r²SCAN+rVV10 predicts that a film of BeTe(110) on rhombohedral BaTiO₃(112̄0) has a work of separation of 1.45 J/m², a shortest distance across of 1.56 Å and an interface dipole of 2.03 eV.

r²SCAN+rVV10 predicts that a film of Ni₃Ge(100) on VRh₃(100) has a work of separation of 5.49 J/m², a shortest distance across of 2.32 Å and a contact potential of 0.229 eV.

r²SCAN+rVV10 gives a film of GaAs(110) on SrTa₂O₆(100) a work of separation of 0.935 J/m², a shortest distance across of 2.03 Å and an interface dipole of 1.67 eV.

r²SCAN+rVV10 gives Ir(001)/polar orthorhombic hafnia-type ZrO₂(210) (remark: this method failed a lab check: a work of adhesion's change between two substrates) a work of separation of 1.81 J/m², a work of adhesion (at most twice the metal's surface energy) of 1.81 J/m² and a contact angle of 119 degrees.

r²SCAN+rVV10 predicts that a film of cubic ZrO₂(110) on InAs(110), lattice match 2 has a work of separation of 0.760 J/m², a shortest distance across of 2.08 Å and an interface dipole of -1.58 eV.

r²SCAN+rVV10 gives Ni(111)/YF₃(010) (remark: this method failed a lab check: a work of adhesion's change between two substrates) a work of separation of 0.480 J/m², a work of adhesion (at most twice the metal's surface energy) of 0.475 J/m² and a contact angle of 144 degrees.

r²SCAN+rVV10 predicts that a film of LiZnP(110) on Si(110) has a work of separation of 2.27 J/m², a shortest distance across of 2.31 Å and an interface dipole of -1.24 eV.

r²SCAN+rVV10 gives a film of ScSi(001) on TeO₂(100) (remark: this method failed a lab check: work of separation) a work of separation of 2.32 J/m².

r²SCAN+rVV10 predicts that P63/mmc InSe(0001) on Fm-3m PbS(100), fit 2 has a work of separation of 0.293 J/m², a shortest distance across of 3.41 Å and an interface dipole of 0.118 eV.

r²SCAN+rVV10 gives a film of Ag(110) on LiO(101̄0) (remark: this method failed a lab check: work of separation) a work of separation of 0.730 J/m².

r²SCAN+rVV10 gives a film of Cu₂ZnGeSe₄(101) on HfSe₂(0001) a work of separation of 0.223 J/m², a shortest distance across of 3.41 Å and an interface dipole of -0.120 eV.

r²SCAN+rVV10 predicts that R-3m Bi2Te3(0001) on Cmc21 Cs2S3(110) has a work of separation of 0.212 J/m², a shortest distance across of 3.49 Å and an interface dipole of 1.45 eV.

r²SCAN+rVV10 predicts that P63/mmc Ti(0001) on P63/mmc Zr3Al3C5(0001) has a work of separation of 3.38 J/m², a shortest distance across of 2.06 Å and a contact potential of 0.273 eV.

r²SCAN+rVV10 predicts that a film of AlB2-type YSi₂(101̄0) on Ba₂SnO₄(001) (remark: this method failed a lab check: work of separation) has a work of separation of 0.654 J/m².

r²SCAN+rVV10 predicts that a film of TiB₂(0001) on Cs₂GeF₆(111), lattice match 3 (remark: this method failed a lab check: work of separation) has a work of separation of 0.255 J/m².

r²SCAN+rVV10 gives Fm-3m CaSe(100) on Fd-3m ZnFe2O4(100) a work of separation of 1.47 J/m², a shortest distance across of 2.15 Å and an interface dipole of -1.87 eV.

r²SCAN+rVV10 predicts that a film of TiC(100) on cubic CdSe(100) (remark: this method failed a lab check: work of separation) has a work of separation of 0.764 J/m².

r²SCAN+rVV10 gives P63/mmc TlInS2(0001) on P4mm PbTiO3(100), fit 2 a work of separation of 0.280 J/m², a shortest distance across of 2.89 Å and an interface dipole of -0.224 eV.

r²SCAN+rVV10 predicts that P3121 Te(10-10) on I4/mmm K2HgO2(101) has a work of separation of 0.486 J/m², a shortest distance across of 2.29 Å and an interface dipole of 2.56 eV.

r²SCAN+rVV10 gives a film of HfSiS(001) on Sn(100) a work of separation of 0.460 J/m², a shortest distance across of 2.95 Å and a contact potential of 0.613 eV.

r²SCAN+rVV10 gives a film of HfS₃(001) on Cu₂CdGeTe₄(110), lattice match 2 a work of separation of 0.275 J/m², a shortest distance across of 2.25 Å and an interface dipole of -0.166 eV.

r²SCAN+rVV10 gives a film of CuGaTe₂(110) on cubic GeTe(110) a work of separation of 0.690 J/m², a shortest distance across of 2.63 Å and an interface dipole of 0.0330 eV.

r²SCAN+rVV10 predicts that a film of Ag(100) on Ca₄Al₆O₁₃(100) (remark: this method failed a lab check: work of separation) has a work of separation of 0.592 J/m².

r²SCAN+rVV10 predicts that a film of FePt(101) on NbTe₄(111) has a work of separation of 1.61 J/m², a shortest distance across of 2.52 Å and a contact potential of 0.353 eV.